DFT results

At the PBEsol+D3(BJ) level, Au2CuAgIn4Te8 (space group Amm2) (remark: doubtful: it includes the strain energy of another functional's geometry) shows an energy of mixing from AuCuIn2Te4 and AuAgIn2Te4 in the I-42m structure of 2.248 meV/atom.